First-principles data

According to PBEsol, cubic vanadium nitride in Fm$\bar{3}$m (in shear on (111) along [11-2], other stresses relaxed) (remark: the same calculation in r2SCAN missed its lab check; in r2SCAN the structure is unstable, or nearly so, even before it's strained; another distortion may set in much earlier; earlier instabilities weren't tested) has an ideal shear strength (first peak of the true stress) of 53.1 GPa.

At the PBEsol level, tetragonal tin in I4$_1$/amd (white-tin-type structure, in shear on (010) along [100], other stresses relaxed) (remark: the same calculation in r2SCAN missed its lab check; the structure may change to another form before the highest stress) shows an ideal shear strength (first peak of the true stress) of 2.00 GPa.

According to PBEsol, rhombohedral germanium telluride in R3m (polar rhombohedral structure, in shear on (0001) along [-12-10], other stresses relaxed) (remark: the same calculation in r2SCAN missed its lab check; the functionals may not fail in the same way; the crystal gives way abruptly) has an ideal shear strength (first peak of the true stress) of 0.39 GPa.

According to rev-vdW-DF2, hexagonal carbon in P6$_3$/mmc (graphitic structure, in shear on (10-10) along [-12-10], other stresses relaxed) (remark: the same calculation in r2SCAN+rVV10 missed its lab check; in r2SCAN+rVV10 an instability sets in before the peak) has an ideal shear strength (first peak of the true stress) of 107.7 GPa.

At the HSE06 on r2SCAN geometries level, cubic lithium fluoride in Fm$\bar{3}$m (in shear on (111) along [11-2], other stresses relaxed) (remark: the same calculation in r2SCAN missed its lab check; in r2SCAN an instability sets in before the peak) shows an ideal shear strength (estimated at r2SCAN's peak strain) of 10.5 GPa.

According to r2SCAN, tetragonal niobium trialuminide in I4/mmm (D022 structure, in shear on (001) along [010], other stresses relaxed) (remark: this method missed its lab check; in r2SCAN an instability sets in before the peak) has an ideal shear strength (first peak of the true stress) of 21.3 GPa and a ratio of the ideal strength to the shear modulus of 0.183.

According to RPBE, cubic niobium nitride in Fm$\bar{3}$m (in shear on (111) along [-1-12], other stresses relaxed) (remark: the same calculation in r2SCAN missed its lab check; in r2SCAN the structure is unstable, or nearly so, even before it's strained; earlier instabilities weren't tested) has an ideal shear strength (first peak of the true stress) of 21.4 GPa.